Simulation summary

* Mo3WSe4Te4 (No. 8): rVV10 mean atomic volume 23.8 Å^3/atom
* PdZrSb2, (100) film, about 8 Å thick (on the ordered crystal's own axes), with Sn for the outermost Sb: r²SCAN DOS within ~0.2 eV of E_F 0.631 states/eV per atom
* ZrY2MgO6 (No. 14), neutral O vacancy (site 3 of 3), 40-site supercell, all Δμ = 0 relative to the elemental phases: GGA-PBEsol formation enthalpy 6.73 eV
* PbIn2F4, two-dimensional (2D) nanosheet: GGA-PBEsol conduction band minimum below the vacuum level 2.42 eV
* post-perovskite IrCaO3(110), 6.0 Å slab: r²SCAN (remark: doubtful) magnetization M 0.12 μB per atom
* Si9C (No. 82), neutral F in an interstitial position, supercell of 30 atoms: r²SCAN greatest distance moved by any host atom 0.559 angstrom
* NiPd6Co2(001) (No. 69), 11.4 Å slab: r²SCAN specific surface energy 1.85 J/m2
* AlGa2Hf2 (No. 43): r2SCAN+SOC calculated VBM–CBM gap 0.00 eV